DFT results

Task: estimate the DD-RSH-CAM result for an antimony-site vacancy in ScGeSbO6 [P42nm, No. 102].
Answer: ε(2+/3+) − Ev 0.61 eV, Ec − ε(2+/3+) 4.49 eV, ε(1-/0) − Ev 2.35 eV, Ec − ε(1-/0) 2.76 eV, ε(2-/1-) − Ev 2.96 eV and Ec − ε(2-/1-) 2.14 eV